Calculated properties

According to PBEsol, WMo4C5 (Amm2) (+0.8% biaxial strain in the (001) plane) has a longest distance from W to its first shell of neighbours of 2.190 Å and a strain normal to the (001) plane of -0.489 %.
At the PBE+D3(BJ) level, NbW$_{3}$S$_{7}$Se (Cm) (-2% strain applied along the [100] axis) shows a longest distance from W to its first shell of neighbours of 2.535 Å and a mean transverse strain of 0.187 %.
At the PBEsol level, WMo (Imma) (+2.4% strain applied along the [010] axis) shows a longest distance from W to its first shell of neighbours of 2.763 Å and a mean transverse strain of -0.675 %.
At the PBE level, WMoAsP (Pmm2) (+4.5% strain applied along the [010] axis) shows a longest distance from W to its first shell of neighbours of 2.620 Å and a mean transverse strain of -1.747 %.
According to PBEsol, W$_{6}$Mo (Fmmm) (-0.75% strain applied along the [010] axis) has a longest distance from W to its first shell of neighbours of 2.741 Å and a mean transverse strain of 0.214 %.
According to PBEsol, W$_{2}$MoO$_{9}$ (Cmmm) has a longest distance from W to its first shell of neighbours of 1.908 Å.
At the r2SCAN level, ZnCd$_{2}$WN$_{4}$ (Pc) (-1.5% equibiaxial strain in (001)) shows a longest distance from W to its first shell of neighbours of 1.888 Å and a strain normal to the (001) plane of 1.653 %.
According to PBE+D3(BJ), W$_{4}$S$_{5}$Se$_{3}$ (Cm) (+1% equibiaxial strain in (100)) has a longest distance from W to its first shell of neighbours of 2.545 Å and a strain normal to the (100) plane of -0.344 %.
According to PBE+D3(BJ), W$_{4}$S$_{5}$Te$_{3}$ (Pm) (at p = 2 GPa) has a longest distance from W to its first shell of neighbours of 2.712 Å and a change in volume of -3.412 %.
According to PBE+D3(BJ), W$_{4}$Se$_{5}$S$_{3}$ (Cm) (-2.4% equibiaxial strain in (100)) has a longest distance from W to its first shell of neighbours of 2.527 Å and a strain normal to the (100) plane of 0.893 %.
According to PBEsol, WMo3 (Pmma) has a longest distance from W to its first shell of neighbours of 2.723 Å.
According to rVV10, W$_{3}$MoSe$_{8}$ (Imm2) has a longest distance from W to its first shell of neighbours of 2.574 Å.
At the PBEsol level, ordered W₀.₅Mo₀.₅PAs (Cm, #8) (ε_[001] = +2%, uniaxial) shows a longest distance from W to its first shell of neighbours of 2.596 Å and a mean transverse strain of -0.521 %.
According to rev-vdW-DF2, WMo$_{3}$Se$_{4}$Te$_{4}$ (Pm) (+1.5% equibiaxial strain in (001)) has a longest distance from W to its first shell of neighbours of 2.738 Å and a strain normal to the (001) plane of -0.769 %.
At the r²SCAN+D3(BJ) level, TaWS$_{2}$Te$_{2}$ (Cm) (+3% strain applied along the [010] axis) shows a longest distance from W to its first shell of neighbours of 2.746 Å and a mean transverse strain of -0.561 %.
According to PBE, Ta$_{4}$NbWCN$_{5}$ (Pm) (+2.25% strain applied along the [010] axis) has a longest distance from W to its first shell of neighbours of 2.021 Å and a mean transverse strain of -0.447 %.
According to PBEsol, NbWMo5 (Fmm2) (-0.8% uniaxial strain along [001]) has a longest distance from W to its first shell of neighbours of 2.735 Å and a mean transverse strain of 0.265 %.
At the r2SCAN level, W$_{3}$Re (Immm) (+1.6% strain applied along the [010] axis) shows a longest distance from W to its first shell of neighbours of 2.756 Å and a mean transverse strain of -0.446 %.
At the PBE level, WMo$_{2}$ (Fmmm) (-1% strain applied along the [010] axis) shows a longest distance from W to its first shell of neighbours of 2.757 Å and a mean transverse strain of 0.320 %.
According to PBE, TiWO5 (Amm2) (+1.2% biaxial strain in the (010) plane) has a longest distance from W to its first shell of neighbours of 2.044 Å and a strain normal to the (010) plane of -0.621 %.
According to PBE, Ta2WGe6 (C222) (-3% uniaxial strain along [100]) has a longest distance from W to its first shell of neighbours of 2.932 Å and a mean transverse strain of 0.633 %.
At the PBEsol level, WRu$_{4}$Ir (Amm2) shows a longest distance from W to its first shell of neighbours of 2.767 Å.
According to rev-vdW-DF2, WMo2ReS8 (Pmm2) (-1.2% uniaxial strain along [010]) has a longest distance from W to its first shell of neighbours of 2.412 Å and a mean transverse strain of 0.079 %.
According to PBEsol, W$_{3}$MoSi$_{8}$ (C2/m) (-1.5% strain applied along the [100] axis) has a longest distance from W to its first shell of neighbours of 2.613 Å and a mean transverse strain of 0.280 %.
According to PBEsol, WMoN (Imma) has a longest distance from W to its first shell of neighbours of 2.107 Å.
According to r²SCAN+D3(BJ), TaWSSe$_{3}$ (Pm) (+1.5% strain applied along the [100] axis) has a longest distance from W to its first shell of neighbours of 2.570 Å and a mean transverse strain of -0.270 %.
At the PBE level, WVO$_{4}$ (P2$_{1}$/c) (+1.6% equibiaxial strain in (010)) shows a longest distance from W to its first shell of neighbours of 1.994 Å and a strain normal to the (010) plane of -1.904 %.
According to PBE, WAl$_{4}$ (Cm) (-0.5% equibiaxial strain in (010)) has a longest distance from W to its first shell of neighbours of 2.854 Å and a strain normal to the (010) plane of 0.291 %.
According to PBEsol, W$_{3}$Ag (Cmmm) (at p = 4.5 GPa) has a longest distance from W to its first shell of neighbours of 3.188 Å and a change in volume of -1.727 %.
At the PBE+D3(BJ) level, WSSe (Cm) (-1.6% equibiaxial strain in (100)) shows a longest distance from W to its first shell of neighbours of 2.528 Å and a strain normal to the (100) plane of 0.600 %.
At the PBE+D3(BJ) level, W3MoS2Se6 (Pm) (+1.5% uniaxial strain along [010]) shows a longest distance from W to its first shell of neighbours of 2.545 Å and a mean transverse strain of -0.262 %.
At the PBEsol level, WCoPtNi (Pmmm) (-0.8% biaxial strain in the (001) plane) shows a longest distance from W to its first shell of neighbours of 2.682 Å and a strain normal to the (001) plane of 0.838 %.